First-principles data

Within PET-OMat-S (machine-learned potential), GaMgPt4Y2 [P-3m1] is found to have an elastic constant C44 of 43.75 GPa, a Poisson's ratio (Hill average) of 0.332, a longitudinal speed of sound in a polycrystal of 3.913 km/s, a transverse speed of sound in a polycrystal of 1.961 km/s and an elastic Debye temperature of 243.8 K. Cd5TiSc4 [P4/mmm] (biaxial ε_∥ = -0.5%, (110) plane) was studied in r2SCAN meta-GGA (remark: doubtful), where its energy relative to the unstrained cell equals 0.544 meV/atom and its mean in-plane stress, positive in tension equals -0.865 GPa. LaCsSTe [R3m] (biaxial ε_∥ = -3.6%, (0001) plane) was studied in DFT (PBEsol), where its energy relative to the unstrained cell equals 19.79 meV/atom and its mean in-plane stress, positive in tension equals -2.420 GPa. Co4In3Ni3 [P3m1] was studied in HSE06 hybrid DFT (remark: doubtful: it relaxed to a cell whose proportions differ from the given one's by over 8%), where its formation energy equals 0.16 eV per atom. Within DFT (PBEsol), VAlF5 [Immm] is found to have a volume of 12.0 Å³ per atom. Mo10B4AsP [I422] was studied in r2SCAN+D3(BJ), where its volume equals 12.4 Å³ per atom. Within HSEsol, ordered PbS0.5Te0.5 [C2/m] is found to have a theoretical band gap of 0.98 eV. yttrium disilicate [P21/m] (biaxial ε_∥ = -1%, (010) plane) was studied in r2SCAN meta-GGA (remark: doubtful), where its hole mass (harmonic mean over directions) equals 4.170 m_e.